We ran PBEsol on orthorhombic YScInN₃ (yttrium scandium indium nitride) in Imm2 (uniaxial strain ε = +0.75% along [001]) and found that its longest distance from Sc to its first shell of neighbours is 2.341 Å and its mean transverse strain is -0.174 %.

When monoclinic Y₆ScGaN₈ (yttrium scandium gallium nitride) in P2/m ((001) biaxial strain, ε = -3%) is calculated with r2SCAN, the longest distance from Sc to its first shell of neighbours is 2.314 Å and the strain normal to the (001) plane is 1.485 %.